First-principles data

4H-carborundum [P6_3mc, hexagonal], vanadium substitutional on silicon, 4H phase, silicon k position, net charge +1 on the defect; PBEsol (remark: from a small supercell, whose images affect the defect strongly); minimum principal value of the onsite force-constant tensor Φii of the vanadium atom 23.5 eV/Å²; intermediate principal value of the onsite force-constant tensor Φii of the vanadium atom 27.8 eV/Å²; V self-force constant along the stiffest principal axis 27.8 eV/Å²